Simulation summary

PtCo₃Ni (space group R3m), +1.5% strain along [010], no Poisson relaxation / HSEsol / net moment: 1.43 μB/atom